DFT results

Compound, System, Functional, Remark, Result
V_O in a Ti3AlC(001)/a-HfO2/Ti3AlC(001) stack, "2.1 Å from the electrode's outer plane at interface 2, at a site bonded to 2 Hf + 1 Ti, 7.2×10¹³ per cm²", r²SCAN, one site in one model; not checked against measurements, "formation energy with the electron reservoir at the electrode Fermi level and O2 molecules as the atomic reservoir 5.85 eV; scavenging energy for moving this site's O to an interstitial site inside the electrode (negative = favourable) 1.49 eV; oxygen scavenging energy of this site, with the O filling an existing C vacancy of the electrode (negative = favorable) -0.01 eV; segregation energy of this site's O to the nearer interface (negative = segregation favored) 0.37 eV"
interstitial O in a stack of amorphous Al2O3 between Ru(0001) electrodes, "3.5 Å inside the electrode from interface 1, 10.5×10¹³ per cm²", GGA-PBEsol, one site in one model; not checked against measurements, formation energy with the electron reservoir at the electrode Fermi level and O2 molecules as the atomic reservoir 0.87 eV
an O vacancy in a stack of amorphous SiO2 between Mo(110) electrodes with 1.8 more O per nm², "9.2 Å from the electrode's outer plane at interface 1, in the amorphous SiO2, at a site bonded to 2 Si, 8.9×10¹³ per cm²", r²SCAN, one site in one model; includes a wider rearrangement of the stack; not checked against measurements, formation energy with the electron reservoir at the electrode Fermi level and O2 molecules as the atomic reservoir 6.35 eV; scavenging energy for moving this site's O to an interstitial site inside the electrode (negative = favourable) 5.39 eV; segregation energy of this site's O to the nearer interface (negative = segregation favored) 2.23 eV
O_i in a TiN(001)/a-SiO2/TiN(001) stack with 1.7 extra O atoms/nm², "2.2 Å inside the electrode from interface 1, 8.6×10¹³ per cm²", HSE, one site in one model; the defect moves or rebonds away from this site; not checked against measurements, formation energy with the electron reservoir at the electrode Fermi level and O2 molecules as the atomic reservoir -1.57 eV